thallium gallium telluride [I4/mcm, #140] | derived from perturbation theory for the dielectric response (r²SCAN) | largest principal refractive index: 3.53 | mean Born charge of Tl: 2.54 e
AlAuCa [Pnma, #62] | r2SCAN meta-GGA | formation energy: -0.75 eV per atom
Sr3RhC3N3 [P63/m, #176], temperature: 300 | Boltzmann equation in r²SCAN | mean lattice thermal conductivity at 300 K by the Boltzmann equation in r2SCAN: 1.73 W/(m K)
Hg2Ta3S6 [Amm2] | r²SCAN+rVV10, from the optical spectrum | plasma energy of the free electrons: 3.05 eV
monoclinic sodium antimony disulfide | r2SCAN meta-GGA | hole mass in the heaviest direction: 0.87 mₑ | holes' distance to the next band at their edge: 0.86 eV | electrons' least distance to the next band, among the states near their edge: 0.00 eV | holes' least distance to the next band, among the states near their edge: 0.79 eV | greatest mass of either carrier in any direction in r2SCAN: 4.13 mₑ
Li4NBr [R-3m] | r2SCAN meta-GGA | formation energy: -0.89 eV per atom
Rh8ThLuB8 [P-4m2, #115] | PBEsol, Reuss's bound at 300 K | Reuss bulk modulus at 300 K by PBEsol: 245.8 GPa
rubidium difluoroiodate [Pca21, #29] | r2SCAN meta-GGA | electronic permittivity: 2.70